We ran WC on Ta2WCo5 (Pmmm) and found that its theoretical electronic band gap is 0.00 eV. When krypton (Kr) (Fm-3m) (at p = 4 GPa) is calculated with HSE06+D3, the theoretical electronic band gap is 9.02 eV. Measurements on Kr (solid, Fm-3m) at ambient pressure find a band gap of 11.7 eV. We ran r2SCAN on ZnCoBa2N (P4/mmm) and found that its theoretical electronic band gap is 0.00 eV. When Al2Ga2NP3 (P3m1) is calculated with PET-OMat-S (machine-learned potential), the c44 is 42.89 GPa, the Voigt-Reuss-Hill Poisson ratio ν_VRH is 0.273, the empirically estimated Vickers hardness is 7.185 GPa, the longitudinal sound speed in the polycrystalline material is 6.669 km/s, the transverse acoustic velocity vT in polycrystalline form is 3.728 km/s and the θD from elastic constants is 469.6 K. When Ni7PtCoFe3 (Pmmm) (biaxial ε∥ = -0.5%, (001) plane) is calculated with PBEsol+DMFT, the theoretical electronic band gap is 0.00 eV. We ran r2SCAN on Er3GaO (Pm-3m) and found that its formation enthalpy is -1.80 eV per atom. When Ca4Sr4Ba (I4/mmm) is calculated with PBEsol, the formation enthalpy is 0.02 eV per atom. We ran PBEsol on Co5Ti (Cm) and found that its formation enthalpy is -0.07 eV per atom. When Ag2PbGeO4 (I222) is calculated with mBEEF, the formation enthalpy is -1.04 eV per atom. We ran optPBE-vdW on V2SrO4 (Cmcm) and found that its near-Fermi-level density of states (DOS, window half-width ≈ 0.4 eV) is 0.480 states/eV per atom, its electron spin polarization in an energy window around EF is 77.70 % and its largest local magnetic moment (spin contribution) is 1.778 Bohr magnetons. We ran r2SCAN on LaAlF6 (Fm-3m) (+2% uniaxial strain along [110], other dimensions held) and found that its strain energy per atom is 2.844 meV atom⁻¹ and its uniaxial normal stress (compression negative) is 2.535 GPa. When ZnCd6MgS8 (P-42m) (at p = 2 GPa) is calculated with r2SCAN, the electron band mass is 0.18 m0. We ran PET-OMat-S (machine-learned potential) on Cu5Ta3 (Cmmm) (remark: doubtful: it relaxed to a cell whose proportions differ from the given one's by over 8%) and found that its shear modulus (VRH average) is 42.02 GPa, its aggregate Young's modulus Y (VRH) is 116.6 GPa, its Voigt-Reuss-Hill Poisson ratio ν_VRH is 0.387, its longitudinal sound speed in the polycrystalline material is 4.288 km/s, its transverse acoustic velocity vT in polycrystalline form is 1.841 km/s and its θD from elastic constants is 254.5 K. We ran MN12-SX on ZnCdMg2Te4 (Pm) and found that its theoretical electronic band gap is 2.12 eV. We ran PBEsol on CrCu2Ag2Te4 (C2/m) (fixed Na2Cu2CrTe4 cell) and found that its near-Fermi-level density of states (DOS, window half-width ≈ 0.2 eV) is 0.310 states/eV per atom, its electron spin polarization in an energy window around EF is 21.72 % and its largest local magnetic moment (spin contribution) is 3.109 Bohr magnetons. When Cu4Ag2Ni (R3m) (at p = 15 GPa) is calculated with OFR2, the net magnetic moment μ is 0.00 μB per atom. We ran PBEsol on InGaCu2O4 (P-3m1) and found that its compression modulus is 145 GPa. We ran r2SCAN on rocksalt niobium monocarbide and found that its near-Fermi-level density of states (DOS, window half-width ≈ 0.2 eV) is 0.352 states/eV per atom and its mean magnitude of the group velocity on the Fermi surface is 8.438 10⁵ m/s. When Hf2SiGe3 (C2) is calculated with r2SCAN, the formation enthalpy is -0.43 eV per atom. When SnZnNb4C2 (P-6m2) is calculated with PBEsol, the mean atomic volume is 14.9 A^3/atom. When SnTi2Ca2O8 (C2/m) (+3% axial strain along [001] at fixed cross-section) is calculated with LDA, the directional harmonic mean hole mass ⟨1/mh*⟩⁻¹ is 2.524 m0. We ran MACE-MPA-0 (machine-learned potential) on GaAlPSb (Pm) and found that its formation enthalpy is -0.29 eV per atom. We ran LDA on cobalt metastannate (CoSnO3) (R-3) (ε_[0001] = -3%, uniaxial) and found that its net magnetic moment μ is 0.60 μB per atom. When Cu2NiBa (R3m) is calculated with HSE06 (remark: doubtful: it includes the strain energy of another functional's geometry), the formation enthalpy is 0.01 eV per atom.